Calculated properties

O-site N near the a-HfO<sub>2</sub>/a-InGa<sub>3</sub>Zn<sub>2</sub>O<sub>8</sub> interface, z = 1.1 Å into a-HfO<sub>2</sub> (z = 0 at interface 1), bonding neighbors: 3 Hf
functional: HISS
remark: one site in one model; a metastable level in HSE06; includes a wider rearrangement of the stack; not converged with the cell's size; the same calculation in HSE06 missed its lab check
ε(+4/+3) − E<sub>VBM</sub>, a-InGa<sub>3</sub>Zn<sub>2</sub>O<sub>8</sub>: 3.43 eV
ε(+3/+2) − E<sub>VBM</sub>, a-InGa<sub>3</sub>Zn<sub>2</sub>O<sub>8</sub>: 3.33 eV
ε(+2/+1) − E<sub>VBM</sub>, a-InGa<sub>3</sub>Zn<sub>2</sub>O<sub>8</sub>: 3.01 eV
ε(+1/0) − E<sub>VBM</sub>, a-InGa<sub>3</sub>Zn<sub>2</sub>O<sub>8</sub>: 2.90 eV